Simulation summary

Q: What does r²SCAN give for AgCuCa₁₀ in I4/mmm, #139 (-1.2% biaxial strain in the (110) plane)?
A: The frequency of the lowest Γ-point optical mode (negative values denote imaginary frequencies) is 50.30 1/cm.

Q: What does PET-OMAD-S (machine-learned potential) give for Sn₂AuSb in R3̄m, #166?
A: The average volume per atom is 25.0 Å³/atom.

Task: estimate the PBEsol result for ScMoSnN in P-3m1 (remark: without LO-TO splitting).
Answer: highest-frequency Γ mode without LO–TO splitting 493 1/cm

Q: What does PBEsol give for ordered Sn₀.₂₅Si₀.₅Ge₀.₂₅ in Cm, #8?
A: The average volume per atom is 23.9 Å³/atom.

Q: What does r²SCAN give for Mg4ZnSe5 in I4/m (remark: doubtful)?
A: The harmonic average of the effective mass of holes over crystal directions is 0.597 mₑ.

Q: What does r²SCAN give for In₂Pd in P4/nmm, #129?
A: The average volume per atom is 21.1 Å³/atom.

Q: What does HSE06 give for HgSnS in P3m1?
A: The calculated Eg is 0.00 eV.

Task: estimate the PET-OMat-S (machine-learned potential) result for Mg3ZnSe4 in Amm2.
Answer: average volume per atom 26.1 Å³/atom